t-HfO2 (100) slab in vacuum (P42/nmc, 8 cation layers), hkl for a 3.6 × 3.6 × 5.2 Å cell, ε_biax = -3%, bare
functional: HSE06 on r²SCAN+rVV10 geometries
remark: not checked against measurements; the film left that phase as it relaxed, and what it became depends on the search
slab excess energy over the equally strained bulk, divided by the combined area of both faces: 0.991 J m-2
E − E_bulk(monoclinic P21/c, unstrained): 493.2 meV per cation
absolute difference in E_vac between the top and bottom surfaces: 0.00 eV